Computed values

vdW-DF predicts that La1 Pb2 Sn1 in P4/mmm, no. 123 (remark: doubtful: it includes the strain energy of another functional's geometry) has an E$_{mix}$ (ref. LaSn$_{3}$ and LaPb$_{3}$, both Pm-3m) of 3.175 meV atom⁻¹.
DFT-LDA predicts that B2AsN in P-4m2 has a G$_{VRH}$ of 189.9 GPa, an isotropic Young's modulus in the Voigt–Reuss–Hill (VRH) scheme of 439.4 GPa, an E$_{mix}$ (ref. BAs and BN, both F-43m) of 704.5 meV atom⁻¹, a ν (Hill average) of 0.157, a longitudinal sound velocity v$_{l}$ (polycrystalline) of 9.669 km/s and a transverse acoustic velocity v$_{T}$ in polycrystalline form of 6.166 km/s.
r2SCAN+SOC gives the (11-20) surface of InAlNSb in P3m1 (5.9 Å film) an electron affinity (EA) of 4.80 eV.
r2SCAN+rVV10 predicts that a sheet of Ge1 Sb2 Te4 in R3m, no. 160 (2 ML) (remark: doubtful) has a VBM depth below vacuum of 4.22 eV.
DFT (PBE) predicts that the (0 0 1) face of Ag2 Ba1 Se4 Sn1 in I222, no. 23 (film 4.3 angstroms in thickness) has an electron affinity (EA) of 4.02 eV.
PET-MAD-S 1.6+D3(BJ) (machine-learned potential) predicts that a sheet of Bi4 Sb2 Te9 in Cm, no. 8 (2 ML) has a cleavage energy of 0.33 J/m2.
DFT (PBEsol) predicts that the (0 0 1) face of rock-salt YSb in Fm-3m, no. 225 (film 12.2 angstroms in thickness) has a surface formation energy of 0.64 J/m2.
SevenNet-0 (machine-learned potential) gives B3 Co1 Hf3 Ru2 in Amm2, no. 38 a G$_{VRH}$ of 68.46 GPa, an isotropic Young's modulus in the Voigt–Reuss–Hill (VRH) scheme of 186.0 GPa, a highest Gamma-point phonon wavenumber of the calculated cell of 487.5 cm-1 and an E$_{mix}$ (ref. HfRuB and HfCoB, both P-62m) of 13.26 meV atom⁻¹.
DFT (PBEsol) predicts that Bi3 K2 S6 Tl1 in C2/m, no. 12 (remark: doubtful: it relaxed to a cell whose proportions differ from the given one's by over 8%) has an average high-frequency dielectric constant of 10.05 and a polarization-averaged long-wavelength refractive index of 3.170.
DFT (PBE) predicts that P substituting for Se in a sheet of HfSe2 (5.56% P) has an average DOS within approximately ±0.4 eV of the Fermi level of 0.219 states/eV per atom.
DFT (PBE) predicts that the (0 1 0) face of O5 Ta2 in Cmmm, no. 65 (film 6.5 angstroms in thickness) has a VBM depth below vacuum of 5.58 eV.
PET-OMat-S (machine-learned potential) gives Ge3 Si3 Sn2 in R3m, no. 160 a G$_{VRH}$ of 35.98 GPa, an isotropic Young's modulus in the Voigt–Reuss–Hill (VRH) scheme of 89.06 GPa, an elastic tensor component C$_{11}$ of 107.4 GPa, an elastic tensor component C$_{12}$ of 31.87 GPa, an elastic tensor component C$_{13}$ of 27.84 GPa and an elastic tensor component C$_{33}$ of 120.0 GPa.
r2SCAN meta-GGA predicts that a neutral selenium self-interstitial (Se$_{i}$) in Ge1 Se1 Sn2 Te2 in P3m1, no. 156 (supercell of 24 atoms) has a calculated max. energy gap near E$_{F}$ of 0.291 eV and a calculated HOMO-LUMO gap of 0.291 eV.
DFT (PBE) gives Ni1 O2 Rb2 in I4/mmm, no. 139 a calculated band-gap energy of 1.09 eV.
DFT (PBE) predicts that the (0 0 1) face of Co2 Ge1 Si1 in P2$_{1}$, no. 4 (film 4.5 angstroms in thickness) has an E$_{vac}$ − E$_{F}$ of 4.58 eV.
DFT-LDA gives an indium-on-tungsten substitution (In$_{W}$) in Se1 Ta1 Te3 W1 in P3m1, no. 156 (1 out of 4) an average DOS within approximately ±0.4 eV of the Fermi level of 0.664 states/eV per atom.
r2SCAN+D3(BJ) predicts that a sheet of Hf2 S1 Se2 Te1 in Pm, no. 6 (1L) has a cleavage energy of 0.31 J/m2.
DFT (PBE) gives a neutral palladium self-interstitial (Pd$_{i}$) in Ni1 Pd1 Si2 in P2$_{1}$/m, no. 11 (supercell of 32 atoms) a maximum change in position of a host atom of 2.416 Å.
DFT (PBEsol) gives the (1 0 0) face of Co1 Fe1 Si4 in C2/m, no. 12 (film 12.3 angstroms in thickness) (remark: doubtful) a surface formation energy of 1.65 J/m2.
EAM (force field) predicts that the (1 1 0) face of Mo1 W2 in Cmme, no. 67 (film 5.1 angstroms in thickness) has a surface formation energy of 2.85 J/m2.
DFT (PBE) predicts that the (1 0 0) face of Fe1 Mn1 Ni2 in I-4m2, no. 119 (film 7.1 angstroms in thickness) has an average DOS within approximately ±0.2 eV of the Fermi level of 0.995 states/eV per atom, a spin polarisation near the Fermi level of -52.43 % and a largest single-site spin moment (m$_{max}$) of 3.852 Bohr magnetons.
DFT (PBEsol) gives a germanium-on-phosphorus substitution (Ge$_{P}$) in Ba1 Li2 Mg1 O8 P2 in P-3, no. 147 (1 out of 6) a net spin magnetization integrated over the cell of 1 Bohr magnetons and a largest single-site spin moment (m$_{max}$) of 0.361 Bohr magnetons.
rSCAN predicts that the (11-20) face of rhombohedral GeTe (film 10.4 angstroms in thickness) has a VBM depth below vacuum of 4.88 eV.
r2SCAN meta-GGA predicts that Cd2 S4 Se1 Zn3 in Cm, no. 8 has a calculated max. energy gap near E$_{F}$ of 1.195 eV and a calculated HOMO-LUMO gap of 1.195 eV.
DFT-LDA gives a neutral cobalt vacancy defect (Vac$_{Co}$) in Co1 Ni1 Si4 in R-3m, no. 166 (supercell of 24 atoms) an average DOS within approximately ±0.4 eV of the Fermi level of 0.258 states/eV per atom.
PBE+D3(BJ) gives a neutral tellurium vacancy defect (Vac$_{Te}$) (6-fold site) in Sb4 Se3 Te3 in P-1, no. 2 (supercell of 30 atoms) an average outward displacement of the defect's nearest neighbors of -0.199 Å and a maximum change in position of a host atom of 0.291 Å.
DFT (PBEsol) predicts that the (1 0 0) face of N5 Nb1 Ti2 Zr2 in C2/m, no. 12 (film 4.5 angstroms in thickness) has an average DOS within approximately ±0.2 eV of the Fermi level of 0.652 states/eV per atom.
HSE06@PBE predicts that the (0 1 0) face of As1 P1 Si1 Zn1 in Cc, no. 9 (film 11.6 angstroms in thickness) has a VBM depth below vacuum of 5.78 eV.
DFT (PBEsol) predicts that Zr3CN in R-3 has a V/N of 14.6 Å³ per atom.
revTPSS gives Mn substituting for Cu in CoNiCu in P3m1 (25% Mn) an average DOS within approximately ±0.4 eV of the Fermi level of 0.976 states/eV per atom, a spin polarisation near the Fermi level of -58.54 %, a net spin magnetization integrated over the cell of 12.52 Bohr magnetons and a largest single-site spin moment (m$_{max}$) of 3.328 Bohr magnetons.
DFT (PBEsol) predicts that a neutral N vacancy (next to 4 Si) in GeSi5N8 in R-3m (28-atom cell, from the pure elements) has a defect formation enthalpy ΔH$_{f}$ of 5.21 eV.
SevenNet-0 (machine-learned potential) gives Nb4 Ru5 Ta1 in C2/m, no. 12 a frequency of the lowest Γ-point optical mode (negative values denote imaginary frequencies) of 31.65 cm-1.